Simulation summary

Task: estimate the r2SCAN meta-GGA result for ZnAuAgSc (F$\bar{4}$3m, cubic).
Answer: per-atom electron population of the occupied Sc(3d) states 2.1, E$_F$-referenced center of mass of the occupied Sc 3d partial DOS -2.35 eV, per-atom electron population of the occupied Ag(4d) states 9.8, E$_F$-referenced center of mass of the occupied Ag 4d partial DOS -5.38 eV, per-atom electron population of the occupied Au(5d) states 9.6 and E$_F$-referenced center of mass of the occupied Au 5d partial DOS -5.10 eV

Task: estimate the r2SCAN meta-GGA result for AlKP$_2$S$_7$ (C2, monoclinic).
Answer: m$_h$* (2° from a*) 2.0 m0, hole eff. mass (2° from c) 3.2 m0 and hole eff. mass (b direction) 4.8 m0